Crystal & Symmetry & Theory & Result \\
\hline
Sr4Al6MoO16 & I-4m2, no. 119 & r2SCAN+SOC & spin-orbit-induced spin splitting in the valence band 0.00 meV; conduction-band spin splitting 0.00 meV \\
ZnO & P3m1, no. 156 & r2SCAN+SOC & spin-orbit-induced spin splitting in the valence band 0.00 meV; conduction-band spin splitting 0.00 meV \\
Rb3NaCe2Te6 & C2/m & r2SCAN+SOC & spin-orbit-induced spin splitting in the valence band 0.00 meV; valence-band spin-splitting coefficient α 0.00 eV Å; conduction-band spin splitting 0.00 meV; spin-splitting coefficient α_CB 0.00 eV Å \\
C16H28N10O10Zn & P-1, no. 2 & r2SCAN+SOC & spin-orbit-induced spin splitting in the valence band 0.00 meV; valence-band spin-splitting coefficient α 0.00 eV Å; conduction-band spin splitting 0.00 meV; spin-splitting coefficient α_CB 0.00 eV Å \\
CoAuO2 & P63/mmc & r2SCAN+SOC & spin-orbit-induced spin splitting in the valence band 0.00 meV; valence-band spin-splitting coefficient α 0.00 eV Å; conduction-band spin splitting 0.00 meV; spin-splitting coefficient α_CB 0.00 eV Å \\
Sn2Sb2Se5 & P-3m1, no. 164 & r2SCAN+SOC & spin-orbit-induced spin splitting in the valence band 0.00 meV; valence-band spin-splitting coefficient α 0.00 eV Å; conduction-band spin splitting 0.00 meV; spin-splitting coefficient α_CB 0.00 eV Å \\
Bi2Cu2O2SeS & P4mm, no. 99 & r2SCAN+SOC & spin-orbit-induced spin splitting in the valence band 77 meV; conduction-band spin splitting 6 meV; spin-splitting coefficient α_CB 0.36 eV Å \\
double perovskite Sr2ZnUO6 & - & r2SCAN+SOC & spin-orbit-induced spin splitting in the valence band 0.00 meV; valence-band spin-splitting coefficient α 0.00 eV Å; conduction-band spin splitting 0.00 meV; spin-splitting coefficient α_CB 0.00 eV Å \\
HfF4 & P21/c, no. 14 & r2SCAN+SOC & spin-orbit-induced spin splitting in the valence band 0.00 meV; valence-band spin-splitting coefficient α 0.00 eV Å; conduction-band spin splitting 0.00 meV; spin-splitting coefficient α_CB 0.00 eV Å \\
C5H7N3O2 & P-1, no. 2 & r2SCAN+SOC & spin-orbit-induced spin splitting in the valence band 0.00 meV; valence-band spin-splitting coefficient α 0.00 eV Å; conduction-band spin splitting 0.00 meV; spin-splitting coefficient α_CB 0.00 eV Å \\
ZnNi(CN)4 & P42/mcm, no. 132 & r2SCAN+SOC & spin-orbit-induced spin splitting in the valence band 0.00 meV; valence-band spin-splitting coefficient α 0.00 eV Å; conduction-band spin splitting 0.00 meV; spin-splitting coefficient α_CB 0.00 eV Å \\
Ag2AlBO4 & I-4 & r2SCAN+SOC & spin-orbit-induced spin splitting in the valence band 28 meV; conduction-band spin splitting 0.00 meV \\
Na2Hg2OsO6 & C2/m, no. 12 & r2SCAN+SOC & spin-orbit-induced spin splitting in the valence band 0.00 meV; valence-band spin-splitting coefficient α 0.00 eV Å; conduction-band spin splitting 0.00 meV; spin-splitting coefficient α_CB 0.00 eV Å \\
Sr(OH)I & Pnma, no. 62 & r2SCAN+SOC & spin-orbit-induced spin splitting in the valence band 0.00 meV; valence-band spin-splitting coefficient α 0.00 eV Å; conduction-band spin splitting 0.00 meV; spin-splitting coefficient α_CB 0.00 eV Å \\
Na5ReN4 & Pmmn & r2SCAN+SOC & spin-orbit-induced spin splitting in the valence band 0.00 meV; valence-band spin-splitting coefficient α 0.00 eV Å; conduction-band spin splitting 0.00 meV; spin-splitting coefficient α_CB 0.00 eV Å \\
C8H6O6Pb & P-1, no. 2 & r2SCAN+SOC & spin-orbit-induced spin splitting in the valence band 0.00 meV; valence-band spin-splitting coefficient α 0.00 eV Å; conduction-band spin splitting 0.00 meV; spin-splitting coefficient α_CB 0.00 eV Å \\
CsK4GaO4 & Pbca, no. 61 & r2SCAN+SOC & spin-orbit-induced spin splitting in the valence band 0.00 meV; valence-band spin-splitting coefficient α 0.00 eV Å; conduction-band spin splitting 0.00 meV; spin-splitting coefficient α_CB 0.00 eV Å \\
Mg3Si4O10(O2) & Cc, no. 9 & r2SCAN+SOC & spin-orbit-induced spin splitting in the valence band 0.00 meV; conduction-band spin splitting 0.00 meV \\
Li2S2 & P42/mnm, no. 136 & r2SCAN+SOC & spin-orbit-induced spin splitting in the valence band 0.00 meV; valence-band spin-splitting coefficient α 0.00 eV Å; conduction-band spin splitting 0.00 meV; spin-splitting coefficient α_CB 0.00 eV Å \\
AgAlS2 & P3m1, no. 156 & r2SCAN+SOC & spin-orbit-induced spin splitting in the valence band 17 meV; conduction-band spin splitting 0.00 meV \\
RbSb(PO4)2 & P-3, no. 147 & r2SCAN+SOC & spin-orbit-induced spin splitting in the valence band 0.00 meV; valence-band spin-splitting coefficient α 0.00 eV Å; conduction-band spin splitting 0.00 meV; spin-splitting coefficient α_CB 0.00 eV Å \\
KF·2H2O & Pmc21, no. 26 & r2SCAN+SOC & spin-orbit-induced spin splitting in the valence band 0.00 meV; conduction-band spin splitting 0.00 meV \\
Cs3NaRe6(CN)6Se8 & Pmn21, no. 31 & r2SCAN+SOC & spin-orbit-induced spin splitting in the valence band 0.00 meV; conduction-band spin splitting 0.00 meV \\
K3Bi2(PO4)3 & C2/c, no. 15 & r2SCAN+SOC & spin-orbit-induced spin splitting in the valence band 0.00 meV; valence-band spin-splitting coefficient α 0.00 eV Å; conduction-band spin splitting 0.00 meV; spin-splitting coefficient α_CB 0.00 eV Å \\
Sr3Cu2Sc2O5S2 & I4/mmm & r2SCAN+SOC & spin-orbit-induced spin splitting in the valence band 0.00 meV; valence-band spin-splitting coefficient α 0.00 eV Å; conduction-band spin splitting 0.00 meV; spin-splitting coefficient α_CB 0.00 eV Å \\
RbAuP & Cmce, no. 64 & r2SCAN+SOC & spin-orbit-induced spin splitting in the valence band 0.00 meV; valence-band spin-splitting coefficient α 0.00 eV Å; conduction-band spin splitting 0.00 meV; spin-splitting coefficient α_CB 0.00 eV Å \\
Cs4K2SbAs & P-6m2, no. 187 & r2SCAN+SOC & spin-orbit-induced spin splitting in the valence band 0.00 meV; conduction-band spin splitting 0.00 meV \\
Cu2BeBr4 & I-42m, no. 121 & r2SCAN+SOC & spin-orbit-induced spin splitting in the valence band 8 meV; valence-band spin-splitting coefficient α 0.17 eV Å; conduction-band spin splitting 0.00 meV \\
ZnGa2S4 & I-42m, no. 121 & r2SCAN+SOC & spin-orbit-induced spin splitting in the valence band 0.00 meV; conduction-band spin splitting 0.00 meV \\
C12H16NiO2S8 & P-1, no. 2 & r2SCAN+SOC & spin-orbit-induced spin splitting in the valence band 0.00 meV; valence-band spin-splitting coefficient α 0.00 eV Å; conduction-band spin splitting 0.00 meV; spin-splitting coefficient α_CB 0.00 eV Å \\
LaGaO3 & Pm-3m & r2SCAN+SOC & spin-orbit-induced spin splitting in the valence band 0.00 meV; valence-band spin-splitting coefficient α 0.00 eV Å; conduction-band spin splitting 0.00 meV; spin-splitting coefficient α_CB 0.00 eV Å \\
C15H11BrO2S & P-1 & r2SCAN+SOC & spin-orbit-induced spin splitting in the valence band 0.00 meV; valence-band spin-splitting coefficient α 0.00 eV Å; conduction-band spin splitting 0.00 meV; spin-splitting coefficient α_CB 0.00 eV Å \\